crystal & space group & system & functional & remark & theoretical bandgap [eV] & experimental value \\
\hline
AgTaO3 & R-3c & +1.5% [1-100] uniaxial strain & HSE06@PBE & - & 3.75 & - \\
SnSi5C6 & P3m1 & uniaxially strained by +2% along [0001], zero transverse strain & HSE06@PBE & - & 1.70 & - \\
SnSiO4 & Cmmm & -1% [100] uniaxial strain & PBE & - & 1.87 & - \\
AlGaN2 & P3m1 & -1% [1-100] uniaxial strain & optB86b-vdW & - & 2.79 & - \\
BaCaTi2O6 & P4/mmm & P4/mmm order with 33% unlike pairs & PBE0 & - & 3.98 & - \\
Cd2ZnS2Se & P3m1 & +2.25% (0001) biaxial strain & HSE06@PBE & - & 1.65 & - \\
YIn2N3 & C2/c & -4.5% biaxial strain in the (001) plane, other dimensions held & LDA (VWN) & - & 1.44 & - \\
Ge2Bi3SbTe8 & - & sheet, +3% biaxial strain in its plane & r²SCAN & - & 0.84 & - \\
AgAlOSe & Pmm2 & pressure: 1 GPa & r²SCAN+D3(BJ) & - & 0.00 & - \\
Ti2PdCoSi4 & Pm & - & MS2 & - & 0.00 & - \\
B1 NaBr & - & - & GW (G0W0@PBE) & - & 6.56 & band gap = 7.7 eV (single crystal) \\
Ga3Al5N8 & Cm & -1% (001) biaxial strain & HSE06@PBE & - & 4.68 & - \\
LiNbO3 & R-3 & with the lattice vectors of LiAsO3 & vdW-DF-cx & - & 3.66 & unstrained LiNbO3 (R3c): band gap = 4.0 eV (approximate) \\
AlInN2 & P3m1 & - & HSE06@PBE & - & 2.10 & Al0.5In0.5N (alloy, wurtzite, P63mc): optical gap = 2.56 eV (film, sputtered on sapphire, degenerate n-type 10^20-10^21 cm-3, Burstein-Moss shifted) \\
Sn2GeTe3 & P-3m1 & +2% biaxial strain parallel to (11-20), zero out-of-plane strain & PBEsol & - & 0.00 & - \\
Sn2GeSiO8 & Pmmm & +1.6% [100] uniaxial strain & PBE & doubtful & 0.81 & - \\